We ran PBEsol on La3HfBi5 (#193) (r2SCAN-optimized geometry) (remark: without dispersion, so weakly bound layers or chains may lie too far apart) and found that its areal ballistic conductance for transport normal to the (0001) plane is 0.273 ×10¹⁵ S/m², its areal ballistic conductance for transport normal to the (10-10) plane is 0.106 ×10¹⁵ S/m², its areal ballistic conductance for transport normal to the (11-20) plane is 0.107 ×10¹⁵ S/m² and its areal ballistic conductance for transport normal to the (10-11) plane is 0.238 ×10¹⁵ S/m².

When YPdGa2 (Cmcm) (r2SCAN structure, axes a < c < b) is calculated with PBEsol, the areal ballistic conductance for transport normal to the (001) plane is 0.444 ×10¹⁵ S/m², the areal ballistic conductance for transport normal to the (100) plane is 0.514 ×10¹⁵ S/m², the areal ballistic conductance for transport normal to the (010) plane is 0.436 ×10¹⁵ S/m², the areal ballistic conductance for transport normal to the (110) plane is 0.501 ×10¹⁵ S/m², the areal ballistic conductance for transport normal to the (101) plane is 0.501 ×10¹⁵ S/m² and the areal ballistic conductance for transport normal to the (011) plane is 0.471 ×10¹⁵ S/m².

When Mg2Hg (Pnma) (r2SCAN structure, axes b < a < c) is calculated with LAK, the areal ballistic conductance for transport normal to the (001) plane is 0.606 ×10¹⁵ S/m², the areal ballistic conductance for transport normal to the (100) plane is 0.587 ×10¹⁵ S/m², the areal ballistic conductance for transport normal to the (010) plane is 0.562 ×10¹⁵ S/m², the areal ballistic conductance for transport normal to the (110) plane is 0.608 ×10¹⁵ S/m², the areal ballistic conductance for transport normal to the (101) plane is 0.585 ×10¹⁵ S/m² and the areal ballistic conductance for transport normal to the (011) plane is 0.590 ×10¹⁵ S/m².

When LuCu5 (F-43m) (r2SCAN structure) is calculated with HSE06, the areal ballistic conductance for transport normal to the (001) plane is 0.596 ×10¹⁵ S/m², the areal ballistic conductance for transport normal to the (110) plane is 0.633 ×10¹⁵ S/m² and the areal ballistic conductance for transport normal to the (111) plane is 0.610 ×10¹⁵ S/m².

We ran PBEsol on La2Zn17 (#166) (r2SCAN-optimized geometry) and found that its areal ballistic conductance for transport normal to the (0001) plane is 0.352 ×10¹⁵ S/m², its areal ballistic conductance for transport normal to the (10-10) plane is 0.345 ×10¹⁵ S/m², its areal ballistic conductance for transport normal to the (11-20) plane is 0.340 ×10¹⁵ S/m² and its areal ballistic conductance for transport normal to the (10-11) plane is 0.348 ×10¹⁵ S/m².

We ran PBEsol on HgTl (#221) (r2SCAN-optimized geometry) and found that its areal ballistic conductance for transport normal to the (001) plane is 0.810 ×10¹⁵ S/m², its areal ballistic conductance for transport normal to the (110) plane is 0.846 ×10¹⁵ S/m² and its areal ballistic conductance for transport normal to the (111) plane is 0.847 ×10¹⁵ S/m².

When SrCo2Al9 (P6/mmm) (r2SCAN structure) is calculated with HSE06, the areal ballistic conductance for transport normal to the (0001) plane is 0.265 ×10¹⁵ S/m², the areal ballistic conductance for transport normal to the (10-10) plane is 0.183 ×10¹⁵ S/m², the areal ballistic conductance for transport normal to the (11-20) plane is 0.179 ×10¹⁵ S/m² and the areal ballistic conductance for transport normal to the (10-11) plane is 0.260 ×10¹⁵ S/m².

We ran r²SCAN+SOC on fcc Ca (Fm-3m) (remark: not checked against measurements) and found that its areal ballistic conductance for transport normal to the (001) plane is 0.618 ×10¹⁵ S/m², its areal ballistic conductance for transport normal to the (110) plane is 0.582 ×10¹⁵ S/m², its areal ballistic conductance for transport normal to the (111) plane is 0.576 ×10¹⁵ S/m² and its orientation-averaged ballistic conductance per unit area is 0.590 ×10¹⁵ S/m².

We ran HSE06 on LuRuB2 (#62) (structure optimized with r2SCAN, axes chosen so that c > a > b) and found that its areal ballistic conductance for transport normal to the (001) plane is 0.298 ×10¹⁵ S/m², its areal ballistic conductance for transport normal to the (100) plane is 0.283 ×10¹⁵ S/m², its areal ballistic conductance for transport normal to the (010) plane is 0.302 ×10¹⁵ S/m², its areal ballistic conductance for transport normal to the (110) plane is 0.287 ×10¹⁵ S/m², its areal ballistic conductance for transport normal to the (101) plane is 0.285 ×10¹⁵ S/m² and its areal ballistic conductance for transport normal to the (011) plane is 0.301 ×10¹⁵ S/m².

We ran HSE06 on LaPd (Cmcm) (remark: not checked against measurements) and found that its areal ballistic conductance for transport normal to the (001) plane is 0.692 ×10¹⁵ S/m², its areal ballistic conductance for transport normal to the (100) plane is 0.519 ×10¹⁵ S/m², its areal ballistic conductance for transport normal to the (010) plane is 0.474 ×10¹⁵ S/m², its areal ballistic conductance for transport normal to the (110) plane is 0.532 ×10¹⁵ S/m², its areal ballistic conductance for transport normal to the (101) plane is 0.645 ×10¹⁵ S/m² and its areal ballistic conductance for transport normal to the (011) plane is 0.657 ×10¹⁵ S/m².

When Y3Ir (#62) (after r2SCAN structural relaxation, unit cell with c < a < b) is calculated with r²SCAN+SOC, the areal ballistic conductance for transport normal to the (001) plane is 0.111 ×10¹⁵ S/m², the areal ballistic conductance for transport normal to the (100) plane is 0.103 ×10¹⁵ S/m², the areal ballistic conductance for transport normal to the (010) plane is 0.103 ×10¹⁵ S/m², the areal ballistic conductance for transport normal to the (110) plane is 0.103 ×10¹⁵ S/m², the areal ballistic conductance for transport normal to the (101) plane is 0.108 ×10¹⁵ S/m² and the areal ballistic conductance for transport normal to the (011) plane is 0.112 ×10¹⁵ S/m².

We ran PBEsol on Li2RhAl (F-43m) (r2SCAN structure) and found that its areal ballistic conductance for transport normal to the (001) plane is 0.805 ×10¹⁵ S/m², its areal ballistic conductance for transport normal to the (110) plane is 0.762 ×10¹⁵ S/m² and its areal ballistic conductance for transport normal to the (111) plane is 0.767 ×10¹⁵ S/m².